Calculated properties

With r2SCAN+rVV10, we obtain for tetragonal Y4Sb3Te3 (P4mm, tetragonal) a net magnetization of 0.00 μB/atom.